* Zn-doped Σ11 (113)[1-10] symmetric tilt grain boundary in fcc Al, solute at the Al site with the most free volume, 1 atom per 0.93 nm²: DFT (r2SCAN) (remark: this method missed its lab check) energy of the segregated solute minus that of the solute on a substitutional site in bulk Al 0.03 eV